Calculated properties

Formula; Space group; Functional; Theoretical band gap [eV]
SrMgNiH4; P213; DFT-HSE06; 2.80
lead thiocyanate; P-4m2; DFT-HSE06; 2.42
MgZrNi2Bi2; I-42d; DFT-HSE06; 0.32
LiMg2Hg2; P4/mbm; DFT-r2SCAN; 0.00